InGaZnO4 (space group P2/m), S on O's site, Ga and Zn ordered in rows, charge +1, spin 1/2, on the O site with 2 Ga and 2 Zn at a mean 2.03 Å, about Cs symmetry, nucleus: Ga with 3 O at 1.82 to 1.89 Å and 1 S at 2.25 Å, 2.25 Å from the atom with the most spin, mean of 2 alike
functional: PBEsol on HSE06 geometries
remark: this charge is never the stable one
integrated spin magnetization in the atom's Voronoi volume: -0.003 electrons

alpha-quartz silica, P replacing Si, net spin moment: 1 μB for charge 0, 0 μB for charge -1, metastable defect configuration for charge 0
functional: DD-r2SCAN
remark: one charge is never the lowest (negative U); such values missed their lab check
vertical emission energy for radiative capture of an electron by the defect in charge state 0: 0.68 eV
E_abs for electron photoemission to the conduction band from q = -1 (vertical): 7.20 eV
vertical emission energy for radiative capture of a hole by the defect in charge state -1: 3.38 eV
vertical photoionization energy for hole emission from charge state 0: 9.90 eV